r2SCAN+rVV10 predicts that tetragonal KY2Bi20Cu12O24Se10 [P4mm] has a density ρ of 8.67 g/cc, an E_compound − E_competing phases of 88 meV per atom, a crystal binding energy relative to isolated atoms of 4.04 eV/atom and a DOS at EF of 0.16 per eV per atom.

a search for surface states (r2SCAN+rVV10) gives orthorhombic Mg3In2AlP3Se3 [Pmn21] a calculated combined extension of occupied and unoccupied surface states into the gap of 0.05 eV, a calculated energy by which filled surface states extend into the bandgap of 0.05 eV and a calculated extension of empty surface states into the gap from the conduction band edge of 0.00 eV.

r²SCAN predicts that X1-thulium oxyorthosilicate has a density ρ of 7.67 g/cc and an E_compound − E_competing phases of 16 meV per atom.

r²SCAN gives the (30-31) surface of ThAl3 [P63/mmc] a surface formation energy of 1.30 J/m².

r²SCAN predicts that cubic Ru2HfSi [Fm-3m] has a net spin moment of 0.00 μB/atom.

r²SCAN predicts that rhombohedral Li2CaZr2N4(0001) surface [R-3m] has a surface formation energy of 0.55 J/m².

r²SCAN gives the (10-14) face of rhombohedral MgZrO3 (magnesium zirconate) [R-3] a surface formation energy of 1.12 J/m².

r2SCAN+D4 predicts that TiCl2 [P63/mmc] has a density ρ of 3.33 g/cc and an E_compound − E_competing phases of 19 meV per atom. When TiCl2 (P-3m1) is measured, the density is 3.13 g/cm³ (298 K, printed as relative density).

r²SCAN gives TaNb2Re3 [P-3m1] an incompressibility of 284 GPa.

r²SCAN predicts that PdBi2 [Pa-3] has a modulus of elasticity in shear of 17 GPa and an E of 48 GPa.

r²SCAN gives tetragonal Sc2CoGa(103) surface [P4/mmm] a WF of 3.65 eV.

HSE06+D3 gives monoclinic Rb2SeS4 [C2] a calculated band gap of 2.42 eV.

r2SCAN+rVV10 predicts that orthorhombic Ir2Te3Se3(301) surface [Pmn21] has a surface formation energy of 0.76 J/m².

r²SCAN gives rhombohedral Ir32ZnAl31 [R3m] a volume per atom of 13.5 Å³/atom.

r²SCAN predicts that rhombohedral MgGeWN4 [R3] has a modulus of elasticity in shear of 49 GPa and an E of 130 GPa.

r²SCAN gives triclinic Mo24Se31 [P-1] a density ρ of 6.53 g/cc, an E_compound − E_competing phases of 39 meV per atom, a crystal binding energy relative to isolated atoms of 4.47 eV/atom and a DOS at EF of 0.53 per eV per atom.

r²SCAN gives Sc2Ni12Ge7 [P-6] a density ρ of 7.93 g/cc, an E_compound − E_competing phases of -8 meV per atom, a crystal binding energy relative to isolated atoms of 4.79 eV/atom and a DOS at EF of 0.38 per eV per atom.

r2SCAN+rVV10 predicts that tetragonal SrN2 (strontium diazenide) [I4/mmm] has a surface energy of the most stable facet and termination of 0.59 J/m².

r2SCAN+rVV10 predicts that hexagonal K2Sc6Te9 [P-62m] has a formation energy from the elements of -1.44 eV/atom.

r²SCAN predicts that orthorhombic LaPtGa2(021) surface [Cmcm] has a surface formation energy of 1.14 J/m².

r2SCAN+U predicts that Ba4Cu3O6(O2) [R3m] has a modulus of elasticity in shear of 45 GPa and an E of 118 GPa.

r²SCAN gives orthorhombic Sc5As4Se [Immm] a density ρ of 4.89 g/cc, an E_compound − E_competing phases of 3 meV per atom, a crystal binding energy relative to isolated atoms of 5.10 eV/atom and a DOS at EF of 0.20 per eV per atom.

r²SCAN gives hexagonal Sc2B2Cl [P63/mmc] an incompressibility of 117 GPa.

r²SCAN predicts that hexagonal Sc3Ti2B4N3 [P63mc] has a density ρ of 4.40 g/cc, an E_compound − E_competing phases of 85 meV per atom, a crystal binding energy relative to isolated atoms of 6.61 eV/atom and a DOS at EF of 0.17 per eV per atom.

r²SCAN gives Mn5Ge2 [Ibam] (remark: the magnetic order is undecided) a maximum local magnetic moment of 3.78 Bohr magnetons, a magnetisation μ0M of 0.28 T, an abs(P(EF)) of 17 % and an energy change from FM to the most stable non-FM ordering of -116 meV per magnetic atom. As measured, Mn5Ge2 (κ) has an ordered moment of 2.02 μB (for Mn, second Mn sublattice). As measured, Mn5Ge2 (κ, low-temperature phase) has a saturation moment per atom of 0.14 μB (100 K, N-type ferrimagnet, compensation point 395 K).

r²SCAN predicts that the (111) surface of PbZn8Be8Ge15N32 [P-4] (remark: may be polar) has a surface formation energy of 2.35 J/m².

r²SCAN predicts that rhombohedral Lu2NiSb2 [R3m] has an incompressibility of 84 GPa.

GGA-PBEsol gives tetragonal SnGe2S5 [P41212] a formation energy from the elements of -0.34 eV/atom.

r²SCAN gives rhombohedral TlIn(BO3)2 [R-3] a calculated band gap of 2.13 eV.

the RPA on parting layers (on PBEsol's orbitals, with r2SCAN+rVV10's spacing and relaxation) predicts that W2Re3O2N8H5 [Cm] has an exfoliation energy per unit area at the RPA level of 100.5 meV/Å².

LDA predicts that rhombohedral Si5O(AsO4)6 [R-3] has a net spin moment of 0.00 μB/atom.

r2SCAN+rVV10 gives tetragonal LuScSb2 [P4/mmm] a density ρ of 7.24 g/cc, an E_compound − E_competing phases of 14 meV per atom, a crystal binding energy relative to isolated atoms of 4.74 eV/atom and a DOS at EF of 0.14 per eV per atom.